{"compound": "monoclinic CuBi24Sb7Te48", "space_group": "Cm", "method": "r2SCAN+rVV10", "volume per atom [Å3/atom]": 35.6}
{"compound": "rhombohedral ordered Hf1.5Zr0.5C", "space_group": "R-3m", "method": "r2SCAN+rVV10", "volume per atom [Å3/atom]": 16.4}